Crystal & Space group & Case & Method & Remark & net spin magnetic moment per cell [Bohr magnetons] & Maximum site-projected spin moment [Bohr magnetons] \\
\hline
lanthanum oxyselenide (La2O2Se) & P-3m1, trigonal & Hf-on-La substitution (HfLa), 1 in 12 & PBEsol & doubtful & 0.332 & 0.011 \\
O4SiSn & C2221, orthorhombic & Cl-on-O substitution (ClO) (site 2 of 2), 12.5% Cl & r2SCAN & - & 1 & 0.420 \\
chromium nitride (CrN) & I4/mmm, tetragonal & O-on-N substitution (ON), 1 in 16 & AM05 & - & 0.322 & 2.186 \\
Mo2S3Se & Pmn21 & Fe substituting for Mo (next to 6 S), 12.5% Fe & LDA & - & 2.002 & 1.931 \\
ε-indium monoselenide & - & neutral In monovacancy (VIn) (site 2 of 2), 32-atom cell & PBEsol+D3 & doubtful: the moment doesn't fit the electron count, so bands are partly filled on this k-mesh & 0.531 & 0.027 \\
CoH5LiSc & P4/nmm, tetragonal & neutral H monovacancy (VH) (3-fold site), 32-atom cell & PBE & doubtful: the moment doesn't fit the electron count, so bands are partly filled on this k-mesh & 0.778 & 0.204 \\
Bi2Sb2SeTe5 & - & Sn-on-Sb substitution (SnSb) in a sheet, 1 in 4 & LDA & doubtful: the moment doesn't fit the electron count, so bands are partly filled on this k-mesh & 0.727 & 0.106 \\
antifluorite dipotassium oxide & - & neutral K monovacancy (VK), 48-atom cell & PBEsol & - & 1 & 0.088 \\
I6Pb2Sn & P3m1, trigonal & Al-on-Pb substitution (AlPb) (site 2 of 2), 1 in 8 & PBE+D3(BJ) & doubtful & 1 & 0.221 \\
Al2GaInO6 & R3, rhombohedral & neutral Al monovacancy (VAl) (site 2 of 2), 40-atom cell & r2SCAN & - & 3 & 0.420 \\
Pb2STe & R-3m, rhombohedral & B-on-S substitution (BS), 1 in 7 & PBE & - & 1.066 & 0.485 \\
Al4As3P & Amm2, orthorhombic & neutral As monovacancy (VAs) (site 2 of 2), 32-atom cell & HSE06 & doubtful & 0.000 & 0.000 \\
S7Se2 & P1, triclinic & As-on-Se substitution (AsSe) (site 2 of 2), 12.5% As & PBE+D3(BJ) & - & 0.999 & 0.287 \\
AlInN2 & Pmn21, orthorhombic & neutral In monovacancy (VIn), 32-atom cell & LDA & - & 2.952 & 0.398 \\
A-type yttria & - & neutral Y self-interstitial (Y_i), 30-atom cell & LDA & doubtful & 0.008 & 0.000 \\
Na2O6SnW & R-3, rhombohedral & Nb-on-W substitution (NbW), 1 in 4 & PBEsol & doubtful & 0.290 & 0.019 \\